Task: estimate the LAK with a full core hole on r2SCAN geometries result for an O atom (neighbours Zn at 1.91 Å (which has 4 O), Zn at 1.98 Å (4 O), Zn at 1.98 Å (4 O), Zn at 2.04 Å (4 O)) in amorphous gallium zinc oxide with an atomic Ga:Zn ratio of 1:5 (no defects, quench #4, broadening = 1 eV, energy calibrated to expt. ZnO peak) (remark: such values missed their lab check; a learned potential made the glass).
Answer: onset of the O K-edge absorption (where the cross-section reaches 0.25 Mb) 531.60 eV, centroid of the O K-edge absorption (over 528 to 548 eV) 538.72 eV, peak energy of the O K-edge absorption (1st of 3 peaks) 534.0 eV, peak energy of the O K-edge absorption (2nd of 3 peaks) 539.0 eV and peak energy of the O K-edge absorption (3rd of 3 peaks) 544.7 eV

Task: estimate the LAK with a full core hole on r2SCAN geometries result for an O atom (neighbours Ga at 1.87 Å (which has 4 O), Ga at 1.91 Å (4 O), Zn at 2.02 Å (4 O)) in amorphous gallium zinc oxide with an atomic Ga:Zn ratio of 2:1 (no defects, quench #8, broadening = 1 eV, energy calibrated to expt. ZnO peak) (remark: such values missed their lab check; a learned potential made the glass).
Answer: onset of the O K-edge absorption (where the cross-section reaches 0.25 Mb) 532.21 eV, centroid of the O K-edge absorption (over 528 to 548 eV) 538.42 eV and peak energy of the O K-edge absorption (the only peak) 533.9 eV

Q: What does r2SCAN with half a core hole give for the mean spectrum of 8 random O atoms in amorphous mixed oxide of indium, gallium and zinc in the atomic proportions 1:4:1 (no defects, quench #6, broadening = 1 eV, energy calibrated to expt. ZnO peak) (remark: such values missed their lab check; a learned potential made the glass)?
A: The onset of the O K-edge absorption (where the cross-section reaches 0.25 Mb) is 532.45 eV, the centroid of the O K-edge absorption (over 528 to 548 eV) is 539.11 eV and the peak energy of the O K-edge absorption (the only peak) is 535.2 eV.

Q: What does r2SCAN with a full core hole give for an O atom (neighbours In at 2.03 Å (which has 4 O), In at 2.04 Å (4 O), In at 2.12 Å (6 O); 1.82 Å from the defect) at an O vacancy (charge +2; the missing O was bonded to 3 In and 1 Ga; nearest metals In at 2.3 Å, Ga at 2.4 Å, In at 2.5 Å, In at 3.2 Å and Ga at 3.5 Å) in amorphous indium gallium oxide with an atomic In:Ga ratio of 2:1 (1 eV smearing, energy calibration from the experimental ZnO peak position) (remark: such values missed their lab check; a learned potential made the glass)?
A: The onset of the O K-edge absorption (where the cross-section reaches 0.25 Mb) is 531.64 eV, the centroid of the O K-edge absorption (over 528 to 548 eV) is 538.39 eV, the peak energy of the O K-edge absorption (1st of 3 peaks) is 533.1 eV, the peak energy of the O K-edge absorption (2nd of 3 peaks) is 537.5 eV and the peak energy of the O K-edge absorption (3rd of 3 peaks) is 543.3 eV.

Q: What does LAK with a full core hole on r2SCAN geometries give for an O atom (neighbours Ga at 1.83 Å (which has 4 O), Zn at 1.92 Å (3 O), Zn at 1.92 Å (4 O); 2.86 Å from the defect) at an O vacancy (charge 0; the missing O was bonded to 1 Ga and 2 Zn; nearest metals Ga at 1.5 Å, Zn at 1.6 Å, Zn at 1.7 Å, Zn at 3.5 Å and Zn at 3.6 Å) in amorphous gallium zinc oxide with an atomic Ga:Zn ratio of 1:1 (1 eV smearing, energy calibration from the experimental ZnO peak position) (remark: such values missed their lab check; a learned potential made the glass)?
A: The onset of the O K-edge absorption (where the cross-section reaches 0.25 Mb) is 531.82 eV, the centroid of the O K-edge absorption (over 528 to 548 eV) is 538.70 eV, the peak energy of the O K-edge absorption (1st of 4 peaks) is 533.1 eV, the peak energy of the O K-edge absorption (2nd of 4 peaks) is 534.9 eV, the peak energy of the O K-edge absorption (3rd of 4 peaks) is 536.9 eV and the peak energy of the O K-edge absorption (4th of 4 peaks) is 544.8 eV.

Q: What does LAK with a full core hole on r2SCAN geometries give for an O atom (neighbours Ga at 1.84 Å (which has 4 O), Zn at 1.91 Å (4 O), In at 2.00 Å (5 O)) in amorphous InGaZnO4 of low density (4.75 g/cm³) (defect-free, quenched sample 7, 1 eV broadening, energy scale calibrated to ZnO's measured peak) (remark: such values missed their lab check; a learned potential made the glass)?
A: The onset of the O K-edge absorption (where the cross-section reaches 0.25 Mb) is 531.72 eV, the centroid of the O K-edge absorption (over 528 to 548 eV) is 538.56 eV, the peak energy of the O K-edge absorption (1st of 3 peaks) is 535.0 eV, the peak energy of the O K-edge absorption (2nd of 3 peaks) is 536.5 eV and the peak energy of the O K-edge absorption (3rd of 3 peaks) is 538.4 eV.

Q: What does r2SCAN with a full core hole give for an O atom (neighbours Ga at 1.85 Å (which has 4 O), Ga at 1.87 Å (4 O), Zn at 1.89 Å (4 O); 3.71 Å from the defect) at an O vacancy (charge 0; the missing O was bonded to 2 Ga and 1 Zn; nearest metals Zn at 1.5 Å, Ga at 1.8 Å, Ga at 2.1 Å, Zn at 3.1 Å and Zn at 3.3 Å) in amorphous mixed oxide of indium, gallium and zinc in the atomic proportions 1:1:2 (1 eV smearing, energy calibration from the experimental ZnO peak position) (remark: such values missed their lab check; a learned potential made the glass; includes a lasting rearrangement of the glass)?
A: The onset of the O K-edge absorption (where the cross-section reaches 0.25 Mb) is 532.70 eV, the centroid of the O K-edge absorption (over 528 to 548 eV) is 538.95 eV, the peak energy of the O K-edge absorption (1st of 3 peaks) is 537.3 eV, the peak energy of the O K-edge absorption (2nd of 3 peaks) is 543.4 eV and the peak energy of the O K-edge absorption (3rd of 3 peaks) is 545.3 eV.

Q: What does r2SCAN with a full core hole give for the O atom (of those within 4 Å) whose 1s level changes most at an O vacancy (charge +2) in amorphous mixed oxide of indium, gallium and zinc in the atomic proportions 1:3:6 (remark: such values missed their lab check; a learned potential made the glass; some sites aren't minima in HSE06; most sites include a lasting rearrangement of the glass)?
A: The onset of the O K-edge absorption (where the cross-section reaches 0.25 Mb, with 1 eV broadening, calibrated to ZnO's measured peak, mean over 37 sites) is 532.11 eV, the onset of the O K-edge absorption (where the cross-section reaches 0.25 Mb, with 1 eV broadening, calibrated to ZnO's measured peak, lowest of 37 sites) is 530.95 eV, the onset of the O K-edge absorption (where the cross-section reaches 0.25 Mb, with 1 eV broadening, calibrated to ZnO's measured peak, highest of 37 sites) is 532.74 eV, the scatter (1σ) of the onset of the O K-edge absorption (over 37 sites) is 0.44 eV, the onset of the O K-edge absorption (where the cross-section reaches 0.25 Mb, with 1 eV broadening, calibrated to ZnO's measured peak, mean over the 4 sites where it's bonded to 2 Ga and 1 Zn) is 532.34 eV and the onset of the O K-edge absorption (where the cross-section reaches 0.25 Mb, with 1 eV broadening, calibrated to ZnO's measured peak, mean over the 3 sites where it's bonded to 2 Ga and 2 Zn) is 532.49 eV.

Q: What does r2SCAN with half a core hole give for an O atom (of a hydroxyl; neighbours In at 2.13 Å (which has 6 O), In at 2.19 Å (5 O), In at 2.30 Å (6 O); H at 1.000 Å; 1.0 Å from the defect) at interstitial H (charge +1; as a hydroxyl; nearest metals Ga at 2.5 Å, In at 2.6 Å, In at 2.6 Å, In at 2.9 Å and In at 2.9 Å) in amorphous indium gallium oxide with an atomic In:Ga ratio of 1:2 (1 eV smearing, energy calibration from the experimental ZnO peak position) (remark: such values missed their lab check; a learned potential made the glass; includes a lasting rearrangement of the glass)?
A: The onset of the O K-edge absorption (where the cross-section reaches 0.25 Mb) is 533.08 eV, the centroid of the O K-edge absorption (over 528 to 548 eV) is 540.32 eV, the peak energy of the O K-edge absorption (1st of 3 peaks) is 535.0 eV, the peak energy of the O K-edge absorption (2nd of 3 peaks) is 540.2 eV and the peak energy of the O K-edge absorption (3rd of 3 peaks) is 541.5 eV.

Task: estimate the LAK with a full core hole on r2SCAN geometries result for an O atom (neighbours Ga at 1.81 Å (which has 4 O), In at 2.08 Å (6 O)) in amorphous mixed oxide of indium, gallium and zinc in the atomic proportions 2:1:1 (no defects, quench #8, broadening = 1 eV, energy calibrated to expt. ZnO peak) (remark: such values missed their lab check; a learned potential made the glass).
Answer: onset of the O K-edge absorption (where the cross-section reaches 0.25 Mb) 531.30 eV, centroid of the O K-edge absorption (over 528 to 548 eV) 538.39 eV, peak energy of the O K-edge absorption (1st of 3 peaks) 532.9 eV, peak energy of the O K-edge absorption (2nd of 3 peaks) 537.4 eV and peak energy of the O K-edge absorption (3rd of 3 peaks) 546.1 eV

Q: What does r2SCAN with half a core hole give for an O atom (neighbours In at 2.10 Å (which has 5 O), In at 2.14 Å (5 O), In at 2.20 Å (5 O), In at 2.55 Å (7 O)) in amorphous indium zinc oxide with an atomic In:Zn ratio of 5:1 (no defects, quench #3, broadening = 1 eV, energy calibrated to expt. ZnO peak) (remark: such values missed their lab check; a learned potential made the glass)?
A: The onset of the O K-edge absorption (where the cross-section reaches 0.25 Mb) is 531.39 eV, the centroid of the O K-edge absorption (over 528 to 548 eV) is 537.97 eV, the peak energy of the O K-edge absorption (1st of 2 peaks) is 533.3 eV and the peak energy of the O K-edge absorption (2nd of 2 peaks) is 537.9 eV.

Task: estimate the r2SCAN with a full core hole result for an O atom (neighbours Zn at 1.93 Å (which has 4 O), In at 2.07 Å (6 O), In at 2.12 Å (6 O)) in amorphous indium zinc oxide with an atomic In:Zn ratio of 1:3 (no defects, quench #5, broadening = 1 eV, energy calibrated to expt. ZnO peak) (remark: such values missed their lab check; a learned potential made the glass).
Answer: onset of the O K-edge absorption (where the cross-section reaches 0.25 Mb) 531.44 eV, centroid of the O K-edge absorption (over 528 to 548 eV) 538.18 eV, peak energy of the O K-edge absorption (1st of 5 peaks) 533.6 eV, peak energy of the O K-edge absorption (2nd of 5 peaks) 536.8 eV, peak energy of the O K-edge absorption (3rd of 5 peaks) 539.5 eV and peak energy of the O K-edge absorption (4th of 5 peaks) 541.8 eV

Task: estimate the r2SCAN with a full core hole result for an O atom (neighbours Zn at 1.95 Å (which has 4 O), Zn at 2.02 Å (5 O), In at 2.18 Å (5 O), In at 2.44 Å (6 O)) in amorphous indium zinc oxide with an atomic In:Zn ratio of 2:1 (no defects, quench #8, broadening = 1 eV, energy calibrated to expt. ZnO peak) (remark: such values missed their lab check; a learned potential made the glass).
Answer: onset of the O K-edge absorption (where the cross-section reaches 0.25 Mb) 531.52 eV, centroid of the O K-edge absorption (over 528 to 548 eV) 538.32 eV, peak energy of the O K-edge absorption (1st of 3 peaks) 533.2 eV, peak energy of the O K-edge absorption (2nd of 3 peaks) 535.1 eV and peak energy of the O K-edge absorption (3rd of 3 peaks) 538.8 eV

Task: estimate the r2SCAN with a full core hole result for an O atom (of a hydroxyl; neighbours In at 2.15 Å (which has 6 O), In at 2.16 Å (5 O); H at 1.005 Å; 1.01 Å from the defect) at interstitial H (charge +1; as a hydroxyl; nearest metals Zn at 2.2 Å, In at 2.5 Å, In at 2.7 Å, Zn at 2.8 Å and Zn at 2.9 Å) in amorphous indium zinc oxide with an atomic In:Zn ratio of 1:2 (1 eV smearing, energy calibration from the experimental ZnO peak position) (remark: such values missed their lab check; a learned potential made the glass).
Answer: onset of the O K-edge absorption (where the cross-section reaches 0.25 Mb) 532.80 eV, centroid of the O K-edge absorption (over 528 to 548 eV) 539.39 eV, peak energy of the O K-edge absorption (1st of 3 peaks) 535.9 eV, peak energy of the O K-edge absorption (2nd of 3 peaks) 539.1 eV and peak energy of the O K-edge absorption (3rd of 3 peaks) 546.9 eV

Q: What does LAK with a full core hole on r2SCAN geometries give for an O atom (neighbours Ga at 1.84 Å (which has 5 O), Ga at 1.92 Å (5 O), In at 2.07 Å (5 O)) in amorphous indium gallium oxide with an atomic In:Ga ratio of 1:5 (no defects, quench #1, broadening = 1 eV, energy calibrated to expt. ZnO peak) (remark: such values missed their lab check; a learned potential made the glass)?
A: The onset of the O K-edge absorption (where the cross-section reaches 0.25 Mb) is 531.91 eV, the centroid of the O K-edge absorption (over 528 to 548 eV) is 538.99 eV, the peak energy of the O K-edge absorption (1st of 3 peaks) is 534.6 eV, the peak energy of the O K-edge absorption (2nd of 3 peaks) is 539.3 eV and the peak energy of the O K-edge absorption (3rd of 3 peaks) is 542.1 eV.

Q: What does LAK with a full core hole on r2SCAN geometries give for an O atom (neighbours Zn at 1.96 Å (which has 4 O), In at 1.99 Å (4 O), In at 2.07 Å (5 O)) in amorphous mixed oxide of indium, gallium and zinc in the atomic proportions 3:2:1 (no defects, quench #2, broadening = 1 eV, energy calibrated to expt. ZnO peak) (remark: such values missed their lab check; a learned potential made the glass)?
A: The onset of the O K-edge absorption (where the cross-section reaches 0.25 Mb) is 530.88 eV, the centroid of the O K-edge absorption (over 528 to 548 eV) is 538.22 eV, the peak energy of the O K-edge absorption (1st of 4 peaks) is 532.6 eV, the peak energy of the O K-edge absorption (2nd of 4 peaks) is 535.1 eV, the peak energy of the O K-edge absorption (3rd of 4 peaks) is 536.8 eV and the peak energy of the O K-edge absorption (4th of 4 peaks) is 542.7 eV.

Task: estimate the r2SCAN with a full core hole result for an O atom (neighbours Ga at 1.93 Å (which has 5 O), In at 2.05 Å (5 O), In at 2.17 Å (6 O)) in amorphous indium gallium oxide with an atomic In:Ga ratio of 1:1 (no defects, quench #7, broadening = 1 eV, energy calibrated to expt. ZnO peak) (remark: such values missed their lab check; a learned potential made the glass).
Answer: onset of the O K-edge absorption (where the cross-section reaches 0.25 Mb) 531.13 eV, centroid of the O K-edge absorption (over 528 to 548 eV) 538.41 eV, peak energy of the O K-edge absorption (1st of 3 peaks) 532.9 eV, peak energy of the O K-edge absorption (2nd of 3 peaks) 537.7 eV and peak energy of the O K-edge absorption (3rd of 3 peaks) 546.0 eV

Task: estimate the r2SCAN with a full core hole result for an O atom (neighbours In at 2.07 Å (which has 6 O), In at 2.08 Å (6 O), In at 2.09 Å (6 O)) in amorphous mixed oxide of indium, gallium and zinc in the atomic proportions 10:1:1 (no defects, quench #6, broadening = 1 eV, energy calibrated to expt. ZnO peak) (remark: such values missed their lab check; a learned potential made the glass).
Answer: onset of the O K-edge absorption (where the cross-section reaches 0.25 Mb) 531.71 eV, centroid of the O K-edge absorption (over 528 to 548 eV) 538.11 eV, peak energy of the O K-edge absorption (1st of 2 peaks) 533.7 eV and peak energy of the O K-edge absorption (2nd of 2 peaks) 538.1 eV

Task: estimate the r2SCAN with a full core hole result for an O atom (neighbours Ga at 1.89 Å (which has 3 O), Ga at 1.89 Å (5 O), Zn at 1.96 Å (4 O); 3.18 Å from the defect) at an O vacancy (charge 0; the missing O was bonded to 2 Ga and 1 Zn; nearest metals Zn at 1.5 Å, Ga at 1.9 Å, Ga at 2.4 Å, Ga at 2.9 Å and Zn at 3.2 Å) in amorphous gallium zinc oxide with an atomic Ga:Zn ratio of 1:2 (1 eV smearing, energy calibration from the experimental ZnO peak position) (remark: such values missed their lab check; a learned potential made the glass; includes a lasting rearrangement of the glass).
Answer: onset of the O K-edge absorption (where the cross-section reaches 0.25 Mb) 532.14 eV, centroid of the O K-edge absorption (over 528 to 548 eV) 538.70 eV, peak energy of the O K-edge absorption (1st of 3 peaks) 534.7 eV, peak energy of the O K-edge absorption (2nd of 3 peaks) 537.0 eV and peak energy of the O K-edge absorption (3rd of 3 peaks) 544.1 eV

Q: What does LAK with a full core hole on r2SCAN geometries give for an O atom (neighbours Ga at 1.85 Å (which has 4 O), Ga at 1.86 Å (5 O), Ga at 1.92 Å (5 O)) in amorphous gallium zinc oxide with an atomic Ga:Zn ratio of 5:1 (no defects, quench #5, broadening = 1 eV, energy calibrated to expt. ZnO peak) (remark: such values missed their lab check; a learned potential made the glass)?
A: The onset of the O K-edge absorption (where the cross-section reaches 0.25 Mb) is 532.79 eV, the centroid of the O K-edge absorption (over 528 to 548 eV) is 539.33 eV, the peak energy of the O K-edge absorption (1st of 4 peaks) is 534.7 eV, the peak energy of the O K-edge absorption (2nd of 4 peaks) is 537.6 eV, the peak energy of the O K-edge absorption (3rd of 4 peaks) is 541.0 eV and the peak energy of the O K-edge absorption (4th of 4 peaks) is 542.6 eV.

Task: estimate the r2SCAN with half a core hole result for an O atom (neighbours Zn at 1.95 Å (which has 4 O), Zn at 1.98 Å (4 O), Zn at 1.98 Å (4 O), Zn at 2.04 Å (4 O)) in amorphous In-Ga-Zn oxide (In:Ga:Zn = 2:1:3) (defect-free, quenched sample 4, 1 eV broadening, energy scale calibrated to ZnO's measured peak) (remark: such values missed their lab check; a learned potential made the glass).
Answer: onset of the O K-edge absorption (where the cross-section reaches 0.25 Mb) 531.73 eV, centroid of the O K-edge absorption (over 528 to 548 eV) 538.90 eV, peak energy of the O K-edge absorption (1st of 3 peaks) 533.6 eV, peak energy of the O K-edge absorption (2nd of 3 peaks) 537.5 eV and peak energy of the O K-edge absorption (3rd of 3 peaks) 543.5 eV

Task: estimate the LAK with a full core hole on r2SCAN geometries result for an O atom (neighbours Zn at 1.96 Å (which has 4 O), Zn at 2.02 Å (4 O), Zn at 2.08 Å (3 O), In at 2.26 Å (6 O); 2.35 Å from the defect) at an O vacancy (charge 0; the missing O was bonded to 4 Zn; nearest metals Zn at 1.6 Å, Zn at 1.6 Å, Zn at 1.7 Å, Zn at 2.1 Å and Ga at 3.5 Å) in amorphous mixed oxide of indium, gallium and zinc in the atomic proportions 5:1:6 (1 eV smearing, energy calibration from the experimental ZnO peak position) (remark: such values missed their lab check; a learned potential made the glass).
Answer: onset of the O K-edge absorption (where the cross-section reaches 0.25 Mb) 531.91 eV, centroid of the O K-edge absorption (over 528 to 548 eV) 538.21 eV, peak energy of the O K-edge absorption (1st of 3 peaks) 534.0 eV, peak energy of the O K-edge absorption (2nd of 3 peaks) 538.6 eV and peak energy of the O K-edge absorption (3rd of 3 peaks) 543.8 eV

Task: estimate the r2SCAN with a full core hole result for an O atom (neighbours Ga at 1.85 Å (which has 4 O), In at 2.09 Å (5 O), In at 2.14 Å (5 O)) in amorphous mixed oxide of indium, gallium and zinc in the atomic proportions 2:3:1 (no defects, quench #7, broadening = 1 eV, energy calibrated to expt. ZnO peak) (remark: such values missed their lab check; a learned potential made the glass).
Answer: onset of the O K-edge absorption (where the cross-section reaches 0.25 Mb) 531.39 eV, centroid of the O K-edge absorption (over 528 to 548 eV) 538.45 eV, peak energy of the O K-edge absorption (1st of 5 peaks) 532.6 eV, peak energy of the O K-edge absorption (2nd of 5 peaks) 537.8 eV, peak energy of the O K-edge absorption (3rd of 5 peaks) 539.6 eV and peak energy of the O K-edge absorption (4th of 5 peaks) 544.1 eV

Task: estimate the r2SCAN with half a core hole result for an O atom (neighbours Ga at 1.84 Å (which has 4 O), In at 2.11 Å (5 O), In at 2.22 Å (5 O)) in amorphous In-Ga-Zn oxide (In:Ga:Zn = 2:2:1) (defect-free, quenched sample 6, 1 eV broadening, energy scale calibrated to ZnO's measured peak) (remark: such values missed their lab check; a learned potential made the glass).
Answer: onset of the O K-edge absorption (where the cross-section reaches 0.25 Mb) 531.57 eV, centroid of the O K-edge absorption (over 528 to 548 eV) 538.48 eV, peak energy of the O K-edge absorption (1st of 3 peaks) 534.3 eV, peak energy of the O K-edge absorption (2nd of 3 peaks) 537.8 eV and peak energy of the O K-edge absorption (3rd of 3 peaks) 544.1 eV